First-principles data

Q: What does MACE-MPA-0 (machine-learned potential) give for Sn5C4Ge (space group R3m) (remark: doubtful: it includes the strain energy of another functional's geometry)?
A: The heat of formation is 0.70 eV/atom.

Task: estimate the DFT (PBE) result for Nb3Co3B (space group Fd-3m).
Answer: heat of formation -0.20 eV/atom

Q: What does DFT (PBE) give for WNiSi$_2$ (space group P4/mmm) (remark: doubtful: it includes the strain energy of another functional's geometry)?
A: The heat of formation is -0.11 eV/atom.

Q: What does PET-OMat-S (machine-learned potential) give for Ta$_2$Nb$_3$MoC$_6$ (space group P3m1)?
A: The heat of formation is -0.46 eV/atom.

Q: What does DFT (PBEsol) give for ZrNi$_4$Ag (space group F-43m)?
A: The heat of formation is -0.38 eV/atom.

Task: estimate the MACE-MPA-0 (machine-learned potential) result for MgPbSn (space group Fmmm).
Answer: heat of formation -0.01 eV/atom

Q: What does PET-MAD-S 1.6 (machine-learned potential) give for HfTiGe$_2$ (space group Cmmm)?
A: The heat of formation is -0.45 eV/atom.

Q: What does DFT (PBE) give for HfNb$_3$S$_8$ (space group Cmmm)?
A: The heat of formation is -1.07 eV/atom.